Calculated properties

Crystal; Space group; Method; Result
Fe₃Ni; P2/m; r²SCAN; "interband ε2 (0.5 eV) 37; interband ε2 (0.75 eV) 25; interband ε2 (1 eV) 28; interband ε2 (1.25 eV) 22; interband ε2 (1.5 eV) 21; interband ε2 (2 eV) 18"
BaPt6Ga4; P-6m2; r²SCAN; "interband ε2 (0.5 eV) 54; interband ε2 (0.75 eV) 32; interband ε2 (1 eV) 28; interband ε2 (1.25 eV) 25; interband ε2 (1.5 eV) 32; interband ε2 (2 eV) 20"
BaPd₂Pt; R3̄m; r²SCAN; "interband ε2 (0.5 eV) 38; interband ε2 (0.75 eV) 28; interband ε2 (1 eV) 37; interband ε2 (1.25 eV) 32; interband ε2 (1.5 eV) 29; interband ε2 (2 eV) 20"
NbRu2Cu; P4/mmm; r²SCAN; "interband ε2 (0.5 eV) 58; interband ε2 (0.75 eV) 51; interband ε2 (1 eV) 39; interband ε2 (1.25 eV) 35; interband ε2 (1.5 eV) 37; interband ε2 (2 eV) 41"
BiCaPd₂; Fm3̄m; r²SCAN; "interband ε2 (3 eV) 8.4; interband ε2 (5 eV) 7.8"
EuAg2Zn3; P6/mmm; r²SCAN; "interband ε2 (0.5 eV) 97; interband ε2 (0.75 eV) 58; interband ε2 (1 eV) 31; interband ε2 (1.25 eV) 21; interband ε2 (1.5 eV) 15; interband ε2 (2 eV) 11"
ordered Hf₀.₅Ti₀.₅Cr₂; F4̄3m; r²SCAN; "interband ε2 (3 eV) 19; interband ε2 (5 eV) 8.5"
Ag₅Se₂Te; I4/mmm; r2SCAN+rVV10; "interband ε2 (0.5 eV) 11; interband ε2 (0.75 eV) 5.2; interband ε2 (1 eV) 4.2; interband ε2 (1.25 eV) 7.7; interband ε2 (1.5 eV) 11; interband ε2 (2 eV) 9.5"
Hf4Ga2CN; P-3m1; r²SCAN; "interband ε2 (0.5 eV) 29; interband ε2 (0.75 eV) 24; interband ε2 (1 eV) 27; interband ε2 (1.25 eV) 23; interband ε2 (1.5 eV) 21; interband ε2 (2 eV) 19"
Ag₄SrY₃; P4/mmm; r²SCAN; "interband ε2 (3 eV) 5.8; interband ε2 (5 eV) 5.3"
Ni₂Sr₅Zn₅; C2/m; r²SCAN; "interband ε2 (3 eV) 6.0; interband ε2 (5 eV) 2.6"
Ca₂Ga₂Rh₅Sn; P4/mbm; r²SCAN; "interband ε2 (0.5 eV) 52; interband ε2 (0.75 eV) 31; interband ε2 (1 eV) 19; interband ε2 (1.25 eV) 24; interband ε2 (1.5 eV) 21; interband ε2 (2 eV) 20"
Al₄CoIrNi₂; R3̄m; r²SCAN; "interband ε2 (3 eV) 11; interband ε2 (5 eV) 7.7"
AuPd₈Sc₂; C2/m; r²SCAN; "interband ε2 (0.5 eV) 54; interband ε2 (0.75 eV) 44; interband ε2 (1 eV) 34; interband ε2 (1.25 eV) 30; interband ε2 (1.5 eV) 26; interband ε2 (2 eV) 22"
InRh₆Y₅; Immm; r²SCAN; "interband ε2 (0.5 eV) 88; interband ε2 (0.75 eV) 55; interband ε2 (1 eV) 36; interband ε2 (1.25 eV) 24; interband ε2 (1.5 eV) 17; interband ε2 (2 eV) 11"
SrAgSn3; Cmcm; r²SCAN; "interband ε2 (0.5 eV) 37; interband ε2 (0.75 eV) 23; interband ε2 (1 eV) 18; interband ε2 (1.25 eV) 13; interband ε2 (1.5 eV) 14; interband ε2 (2 eV) 19"
VMoRh6; P-6m2; r²SCAN; "interband ε2 (0.5 eV) 63; interband ε2 (0.75 eV) 56; interband ε2 (1 eV) 43; interband ε2 (1.25 eV) 45; interband ε2 (1.5 eV) 62; interband ε2 (2 eV) 64"
La2PdGa4Al3; P-4m2; r²SCAN; "interband ε2 (0.5 eV) 82; interband ε2 (0.75 eV) 55; interband ε2 (1 eV) 40; interband ε2 (1.25 eV) 36; interband ε2 (1.5 eV) 34; interband ε2 (2 eV) 29"
Au₂Cu₈Pt; Immm; r²SCAN; "interband ε2 (0.5 eV) 81; interband ε2 (0.75 eV) 41; interband ε2 (1 eV) 26; interband ε2 (1.25 eV) 16; interband ε2 (1.5 eV) 14; interband ε2 (2 eV) 13"
IrPt3Sb8; R-3; r²SCAN; "interband ε2 (0.5 eV) 26; interband ε2 (0.75 eV) 6.8; interband ε2 (1 eV) 7.4; interband ε2 (1.25 eV) 13; interband ε2 (1.5 eV) 15; interband ε2 (2 eV) 26"
SrYMg2; P4/mmm; r²SCAN; "interband ε2 (0.5 eV) 53; interband ε2 (0.75 eV) 29; interband ε2 (1 eV) 18; interband ε2 (1.25 eV) 17; interband ε2 (1.5 eV) 16; interband ε2 (2 eV) 11"
BaCu₂LiP₂; P3̄m1; r²SCAN; "interband ε2 (3 eV) 7.0; interband ε2 (5 eV) 11"
Ge₂In₆Pt; P6̄2m; r²SCAN; "interband ε2 (0.5 eV) 104; interband ε2 (0.75 eV) 88; interband ε2 (1 eV) 87; interband ε2 (1.25 eV) 67; interband ε2 (1.5 eV) 53; interband ε2 (2 eV) 30"
Mg₅Ni₄Sc₉; P4/mmm; r²SCAN; "interband ε2 (3 eV) 10; interband ε2 (5 eV) 6.5"